{"compound": "monoclinic TiSi2O6", "space_group": "C2", "method": "GGA-PBE", "mean distance d_avg of the 4 nearest atoms from the Ti site [angstrom]": 1.815}
{"compound": "monoclinic Mg2GeTiO6", "space_group": "Cc", "method": "r2SCAN meta-GGA", "mean distance d_avg of the 4 nearest atoms from the Ti site [angstrom]": 1.817}
{"compound": "monoclinic titanium orthosilicate", "space_group": "C2", "method": "GGA-PBE", "mean distance d_avg of the 4 nearest atoms from the Ti site [angstrom]": 1.812}
{"compound": "monoclinic W3TiSi5", "space_group": "Cm", "method": "r2SCAN meta-GGA", "mean distance d_avg of the 4 nearest atoms from the Ti site [angstrom]": 2.533}
{"compound": "TiSiN2O", "space_group": "Cc", "method": "GGA-PBE", "mean distance d_avg of the 4 nearest atoms from the Ti site [angstrom]": 1.898}
{"compound": "GeTi3O8", "space_group": "C2", "method": "GGA-PBEsol", "mean distance d_avg of the 4 nearest atoms from the Ti site [angstrom]": 1.802}
{"compound": "cubic TiGeO4", "space_group": "F-43m", "system": "in the SiGeO4 lattice", "method": "GGA-PBE", "mean distance d_avg of the 4 nearest atoms from the Ti site [angstrom]": 1.701}